Computed values

With r²SCAN+rVV10, we obtain for barium bromoiodide (Pnma) a net moment of 0.00 μB per atom.

With r2SCAN, we obtain for Li2BiSe3 (P-1) a net moment of 0.00 μB per atom.

With r2SCAN, we obtain for CsCl-type TiCo a net moment of 0.45 μB per atom.

With HSE06, we obtain for Ti3Sn7O20 (Cmmm) a net moment of 0.00 μB per atom.

With r2SCAN, we obtain for La2Mn3CuGe4 (P-4m2) (remark: the magnetic order is undecided) a net moment of 0.00 μB per atom.

With r²SCAN+rVV10, we obtain for ordered AlSb0.5As0.5 (I-42d) a net moment of 0.00 μB per atom.

Calculations on Na2Sn(BO3)2 (R-3) with r2SCAN yield a net moment of 0.00 μB per atom.

Calculations on Na3Ag3Sb2 (R-3m) with r²SCAN+rVV10 yield a net moment of 0.00 μB per atom.

Calculations on ordered ZnSiAs1.5P0.5 (C2) with r2SCAN yield a net moment of 0.00 μB per atom.

Calculations on Cu2GaBS4 (I-4) with r2SCAN yield a net moment of 0.00 μB per atom.

With r2SCAN, we obtain for Ca6Si6O17(OH)2 xonotlite (P-1) a net moment of 0.00 μB per atom.

Calculations on Fe7Ga (I4/mmm) with r2SCAN yield a net moment of 2.22 μB per atom.

Calculations on NaSr3RuO6 (R-3c) with r2SCAN yield a net moment of 0.00 μB per atom.

With r2SCAN, we obtain for Sc3IrO (Cmcm) a net moment of 0.00 μB per atom.

With r²SCAN+D4, we obtain for C6F8 (P2_1/c) a net moment of 0.00 μB per atom.

Calculations on C12H7O3F (P-1) with HSE06+D3 yield a net moment of 0.00 μB per atom.

With r²SCAN+rVV10, we obtain for Al2SnO4 (Ama2) a net moment of 0.00 μB per atom.

Calculations on AgGa(SeO4)2 (C2/m) with r²SCAN+rVV10 yield a net moment of 0.00 μB per atom.

Calculations on ordered TiIn0.8Al0.2 (P4/mmm) with PBEsol yield a net moment of 0.00 μB per atom.

Calculations on LuRhGe (Pnma) with r²SCAN+rVV10 yield a net moment of 0.00 μB per atom.

Calculations on HoMnSi (Pnma) with r2SCAN (remark: 4f moments left out) yield a net moment of 0.00 μB per atom.

With r2SCAN, we obtain for TaAu (P4/mmm) a net moment of 0.00 μB per atom.

With r2SCAN, we obtain for KCaP (P4/nmm) a net moment of 0.00 μB per atom.

With r2SCAN, we obtain for HfTa2N (P4/nmm) a net moment of 0.00 μB per atom.